First-principles data

With GGA-PBEsol, we obtain for the (11-20) surface of ZrVWC2 (space group R3m) (9.3 Å film) a calculated band gap of 0.00 eV.